DFT results

- reaction Rh(acac)(cod)* → Rh(cod)* + acac* on Rh(111) precovered with 10.2 Si per nm², 1.57 nm² cell, acac: acetylacetonate, cod: 1,5-cyclooctadiene: harmonic transition-state theory on r2SCAN+rVV10//rev-vdW-DF2 (remark: the same calculation in rev-vdW-DF2 missed its lab check on clean surfaces' barriers; only an estimate, as no saddle converged; the slab's lower magnetic state isn't used; may be too fast, as any rise to the separated fragments isn't counted) common logarithm of the reaction probability per molecule striking the surface from the gas at 300 °C 0.0
- HCOOH* decomposition to HCOO* and H* on the (111) face of iridium carrying 1.9 acetylacetonate groups per square nanometer, 1.61 nm² cell, acac: acetylacetonate: harmonic transition-state theory on rev-vdW-DF2 (remark: this method missed its lab check on clean surfaces' barriers; any barrier to entering the layer is left out) log10 of the reactive uptake coefficient at 300 °C, excluding site blocking by the layer -0.1
- breakup of surface-bound (CH3)2NNH2 into adsorbed N(CH3)2 and NH2 fragments on the (0001) face of ruthenium already carrying 2.0 CH2CHCHCH2 per square nanometer, periodic surface cell of 1.02 square nanometres: harmonic transition-state theory on rev-vdW-DF2 (remark: this method missed its lab check on clean surfaces' barriers; any barrier to entering the layer is left out; may be too fast, as any rise to the separated fragments isn't counted) log10 of the reactive uptake coefficient at 300 °C, excluding site blocking by the layer 0.0
- reaction Mo(C6H6)2* → Mo(cyclo[CCHCHCHCHCH])(C6H6)* + H* on Mo(321) precovered with 10.8 O per nm², periodic surface cell of 1.67 square nanometres: harmonic transition-state theory on rev-vdW-DF2 (remark: this method missed its lab check on clean surfaces' barriers; any barrier to entering the layer is left out; may be too fast, as any rise to the separated fragments isn't counted) log10 of the reactive uptake coefficient at 300 °C, excluding site blocking by the layer 0.0